Computed values

Task: estimate the r2SCAN+rVV10 result for trechmannite (AgAsS₂) (temperature: 300).
Answer: lattice thermal conductivity in its best direction at 300 K by the Boltzmann equation in r2SCAN 0.66 W/(m K), mean lattice thermal conductivity with one isotope of each element at 300 K by the Boltzmann equation in r2SCAN 0.64 W/(m K), share of the heat-carrying phonons' scattering that is by four-phonon collisions at 300 K by the Boltzmann equation in r2SCAN 15.9 %, free path beyond which half of the heat is carried at 300 K by the Boltzmann equation in r2SCAN 22.9 nm, lattice thermal conductivity along a at 300 K by the Boltzmann equation in r2SCAN 0.66 W/(m K) and lattice thermal conductivity along b at 300 K by the Boltzmann equation in r2SCAN 0.66 W/(m K)

Q: What does Boltzmann equation in PET-MAD, on a structure that the potential relaxed and DFT didn't give for ReAlGe in I4mm (temperature: 300)?
A: The share of the lattice thermal conductivity that is tunnelling between modes at 300 K by the Boltzmann equation in a learned potential is 0.26 %, the share of the heat-carrying phonons' scattering that is by four-phonon collisions at 300 K by the Boltzmann equation in a learned potential is 4.5 %, the free path beyond which half of the heat is carried at 300 K by the Boltzmann equation in a learned potential is 56.5 nm, the lattice thermal conductivity along a at 300 K by the Boltzmann equation in a learned potential is 20.65 W/(m K), the lattice thermal conductivity along b at 300 K by the Boltzmann equation in a learned potential is 20.65 W/(m K) and the lattice thermal conductivity along c at 300 K by the Boltzmann equation in a learned potential is 20.29 W/(m K).

Q: What does DFT (r2SCAN) give for perovskite yttrium scandate?
A: The shear modulus is 89 GPa and the Young's modulus is 230 GPa.

Q: What does DFT (r2SCAN) give for tetragonal Ag₂HgS₄Sn in I4̄2m?
A: The theoretical band gap is 0.30 eV.
Experimentally, Ag2HgS4Sn (orthorhombic) has a band gap of 1.38 eV (298 K).